Within DFT (LDA), CaFeRuNi₃ [P6/mmm, No. 191] (1 + 1 superlattice) is found to have a magnetic moment of 0.75 μB/atom.
Within DFT (LDA), Li2Au2Ni [Pmmn] (2 + 2 superlattice) (remark: doubtful) is found to have a magnetic moment of 0.00 μB/atom.
Within DFT (PBEsol), NiPtAuZn [P4/mmm] (2 + 2 superlattice) is found to have a magnetic moment of 0.10 μB/atom.
CoRuCuAl₂ [Pmn2₁, No. 31] (2 + 2 superlattice) was studied in DFT (PBEsol), where its magnetic moment equals 0.03 μB/atom.
Within hybrid DFT (HSE06), Zn₃Ir₃Co₂ [Pmmn, No. 59] (2 + 2 superlattice) (remark: doubtful: the cell isn't fully relaxed) is found to have a magnetic moment of 0.56 μB/atom.
In the lab, NiPt (disordered, Fm-3m) shows a saturation moment per atom of 0.25 μB (disordered, vibrating sample magnetometer). Within PBEsol+SOC, L10 NiPt [P4/mmm] is found to have a magnetic moment of 0.43 μB/atom.
Within vdW-DF2, VFe₂Ni₂ [C2/m, No. 12] (remark: not the ground state; doubtful) is found to have a magnetic moment of 0.59 μB/atom.
Within hybrid DFT (HSE06), MnZnMo₂O₈ [P-1, No. 2] (2 + 2 superlattice) is found to have a magnetic moment of 0.42 μB/atom.
CrRu2ZnGa [P4/mmm] (1 + 1 superlattice) was studied in AM05, where its magnetic moment equals 0.22 μB/atom.
Within AM05, CoRu₂Sb [P4/mmm, No. 123] (remark: not the ground state) is found to have a magnetic moment of 0.46 μB/atom.
Fe₃CoAl₄ [P4/mmm, No. 123] was studied in DFT (PBEsol), where its magnetic moment equals 0.22 μB/atom.
NdCo₂In [Pmma, No. 51] was studied in DFT (PBEsol), where its magnetic moment equals 1.29 μB/atom.
Within v2-sregTM, FeCoPt2Ni2 [P-6m2] (1 + 1 superlattice) is found to have a magnetic moment of 1.17 μB/atom.
Fe₂MnPt₂Ni [P4mm, No. 99] was studied in hybrid DFT (HSE06) (remark: not the ground state), where its magnetic moment equals 2.01 μB/atom.
Ta₂MoFe [P4/mmm, No. 123] was studied in DFT (LDA), where its magnetic moment equals 0.09 μB/atom.
Within optPBE-vdW, MnFeCo₂Si₂ [P2₁/c, No. 14] (2 + 2 superlattice) is found to have a magnetic moment of 0.92 μB/atom.
CrMnAs₂ [Pmn2₁, No. 31] was studied in DFT (LDA), where its magnetic moment equals 0.77 μB/atom.
ordered Fe₃Al₀.₅Ga₀.₅ [P4/mmm, No. 123] (1 + 1 superlattice) was studied in TASK, where its magnetic moment equals 1.93 μB/atom.
Within DFT (PBEsol), Sc₂Ru₃Co [R-3m, No. 166] is found to have a magnetic moment of 0.08 μB/atom.
Within rMS-RPBEl, VFe₂Si [F-43m, No. 216] (remark: doubtful) is found to have a magnetic moment of 0.60 μB/atom.
Within DFT (PBEsol), CaCe₃Se₂S₂ [Cmmm, No. 65] (1 + 1 superlattice) is found to have a magnetic moment of 0.33 μB/atom.
Within DFT (r2SCAN), TiCoPdIn [P4/nmm, No. 129] is found to have a magnetic moment of 0.20 μB/atom.
Li₂MnBr₂Cl₂ [Cmmm, No. 65] (1 + 1 superlattice) was studied in DFT (r2SCAN), where its magnetic moment equals 0.71 μB/atom.
HoTiGe [P4/nmm] was studied in DFT (r2SCAN), where its magnetic moment equals 1.76 μB/atom.
U2BiSbTe2 [P-4m2] (1 + 1 superlattice) was studied in DFT (PBEsol), where its magnetic moment equals 0.88 μB/atom.
Experimentally, Co2FeGa (Fm-3m) has a saturation moment per atom of 1.3 μB (low temperature compared to Tc, SQUID magnetometry). full-Heusler Co₂FeGa was studied in hybrid DFT (HSE06), where its magnetic moment equals 1.37 μB/atom.
Within DFT (r2SCAN), IrCo₄ [I4/m, No. 87] is found to have a magnetic moment of 1.65 μB/atom.
Gd₂VAsO₈ [I-4m2, No. 119] (1 + 1 superlattice) was studied in DFT (PBEsol), where its magnetic moment equals 1.17 μB/atom.
Within HSE06+D3(BJ), MoTaO₄ [P2/m, No. 10] is found to have a magnetic moment of 0.50 μB/atom.
DyCuOTe [P4/nmm, No. 129] was studied in r²SCAN+SOC, where its magnetic moment equals 1.21 μB/atom.
Within DFT (r2SCAN), MnCoFe2 [P4/mmm] (2 + 2 superlattice) is found to have a magnetic moment of 2.16 μB/atom.
Co8FeAg [P2/c] (2 + 2 superlattice) was studied in hybrid DFT (HSE06), where its magnetic moment equals 1.84 μB/atom.